First-principles data

crystal & case & method & remark & +1/0 trap level above the Al$_{0.25}$Ga$_{0.75}$N valence band edge [eV] \\
\hline
an Al vacancy near the interface of Al2O3 on Al0.25Ga0.75N(0001) & 4.1 Å into the Al0.25Ga0.75N from interface 2, the N face, (000-1), of Al0.25Ga0.75N against Al2O3, at a site bonded to 4 N & TASK & one site in one model; a metastable level in HSE06; a broken-symmetry spin state; the same calculation in HSE06 missed its lab check & 0.20 \\